Simulation summary

- fluorinated α-phase Al2O3(0001) with 15.3 F per square nanometre, reaction AlBr3* → Al vacancy + AlBr3(g) at a top Al atom (originally bonded to 3 O and 3 F), 1.37 nm² cell: rev-vdW-DF2//r2SCAN+rVV10 (remark: not checked against measurements) desorption energy of the etching product 0.78 eV
- amorphous AlF3, reaction Al(C2H5)2* + F* → Al vacancy + AlF(C2H5)2(g) at a top Al atom (originally bonded to 5 F), 1.39 nm² cell: RPBE//r2SCAN+rVV10 (remark: not checked against measurements; a state may be metastable; one site of one small amorphous model) desorption energy of the etching product 1.15 eV
- fluorine-passivated wurtzite ZnO(10-10) with 11.9 fluorine atoms per nm², reaction Zn(PEt3)* + 2 F* → Zn vacancy + ZnF2(PEt3)(g) at a top Zn atom (originally bonded to 4 F and 1 O), 1.34 nm² cell: rev-vdW-DF2//r2SCAN+rVV10 (remark: not checked against measurements; a state may be metastable; the surface is metastable, as it has a lower form) desorption energy of the etching product 2.55 eV
- bare bixbyite In2O3(111), reaction In(HCOO)3* + 3 H* (on O) → In vacancy holding 3 H + In(HCOO)3(g) at a top In atom (originally bonded to 5 O), 1.78 nm² cell: HSE06-D3(BJ)//r2SCAN+rVV10 (remark: not checked against measurements; a state may be metastable; the last uptake includes an O atom's return to its site) desorption energy of the etching product 3.76 eV
- GaF3(01-12) surface at its five-coordinated site, reaction Ga(NH3)2* + 3 F* → Ga vacancy + GaF3(NH3)2(g) at a top Ga atom (originally bonded to 5 F), 2.01 nm² cell: ωB97M-V//r2SCAN+rVV10 (remark: not checked against measurements; a state may be metastable) desorption energy of the etching product 4.68 eV
- α-PdCl2(110) slab, reaction Pd* + 2 Cl* → Pd vacancy + PdCl2(g) at a top Pd atom (originally bonded to 4 Cl), 1.55 nm² cell: r2SCAN+rVV10 (remark: not checked against measurements; another spin state is close in energy) desorption energy of the etching product 5.25 eV
- a-AlOF, reaction Al(hfac)3* → Al vacancy + Al(hfac)3(g) at a top Al atom (originally bonded to 4 F and 2 O), in a rebuilt form of the surface, 1.39 nm² cell: ωB97M-V//r2SCAN+rVV10 (remark: not checked against measurements; a state may be metastable; crowded by its periodic images; one site of one small amorphous model) desorption energy of the etching product 2.69 eV
- β-ZrF4(100) surface, reaction Zr(HCOO)3* + F* → Zr vacancy + ZrF(HCOO)3(g) at a top Zr atom (originally bonded to 6 F), 1.54 nm² cell: rev-vdW-DF2//r2SCAN+rVV10 (remark: not checked against measurements) desorption energy of the etching product 3.83 eV
- ScF3(100) at its fivefold site, reaction Sc* + 3 F* → Sc vacancy + ScF3(g) at a top Sc atom (originally bonded to 5 F), 1.62 nm² cell: RPBE//r2SCAN+rVV10 (remark: not checked against measurements; the vacancy's form may be peculiar to r2SCAN+rVV10) desorption energy of the etching product 4.64 eV
- Co(0001) with an adatom, reaction Co(PF3)* → Co(PF3)(g) at the added Co atom (originally bonded to 3 Co), 1.31 nm² cell: RPBE//r2SCAN+rVV10 (remark: not checked against measurements; a state may be metastable; another spin state is close in energy) desorption energy of the etching product 2.93 eV
- fluorinated m-ZrO2(-111) with 18.0 F/nm², reaction Zr(CH3)3* + F* → Zr vacancy + ZrF(CH3)3(g) at a top Zr atom (originally bonded to already come out onto the surface, 6.4 Å from its site, and has 6 F), in a rebuilt form of the surface, 1.33 nm² cell: HSE06-D3(BJ)//r2SCAN+rVV10 (remark: not checked against measurements; the surface has many rebuilt forms, and lower ones may exist; the surface is metastable, as it has a lower form) desorption energy of the etching product 2.09 eV
- (10-10) LaCl3 surface, reaction La(OiPr)2* + Cl* → La vacancy + LaCl(OiPr)2(g) at a top La atom (originally bonded to 8 Cl), 1.96 nm² cell: r2SCAN+rVV10 (remark: not checked against measurements) desorption energy of the etching product 5.14 eV
- β-phase ZrF4(100) with a single added ZrF4 unit, reaction Zr(NH3)* + 4 F* → ZrF4(NH3)(g) at the added Zr atom (originally bonded to 6 F), 1.54 nm² cell: r2SCAN+rVV10 (remark: not checked against measurements) desorption energy of the etching product 2.60 eV
- bare β-Ga2O3(010), reaction GaCl3(NH3)* + 3 H* (on O) → Ga vacancy holding 3 H + GaCl3(NH3)(g) at a top Ga atom (originally bonded to 3 O), 1.37 nm² cell: rev-vdW-DF2//r2SCAN+rVV10 (remark: not checked against measurements; a state may be metastable; the surface is metastable, as it has a lower form) desorption energy of the etching product 2.70 eV
- (0001) LaF3 surface, reaction La(NMe2)* + 2 F* → La vacancy + LaF2(NMe2)(g) at a top La atom (originally bonded to 9 F), 1.33 nm² cell: ωB97M-V//r2SCAN+rVV10 (remark: not checked against measurements) desorption energy of the etching product 6.28 eV
- amorphous HfO2 with 6.7 F per nm², reaction HfI4* → Hf vacancy + HfI4(g) at a top Hf atom (originally bonded to 5 F and 1 O), 1.19 nm² cell: ωB97M-V//r2SCAN+rVV10 (remark: not checked against measurements; a state may be metastable; one patch of a glass that a learned potential made; the surface is metastable, as it has a lower form) desorption energy of the etching product 4.54 eV